| compound | symmetry | system | method | result |
|---|---|---|---|---|
| A15 GaNb3 | - | - | MS0 | density of states within about 0.4 eV of the Fermi energy 1.167 states/eV per atom |
| GaZn2Ag8 (110) surface | C2/m, #12 | 7.8 Å film | HSEsol | vacuum work function 4.19 eV |